r2SCAN predicts that CdAl4Sb4S [R3m, No. 160] has a hole effective mass mh* harmonically averaged over directions of 0.230 m₀.